First-principles data

Task: estimate the r2SCAN+rVV10 result for C18H32N8O6PtS4 (space group P-1).
Answer: electron effective mass 49.00 m₀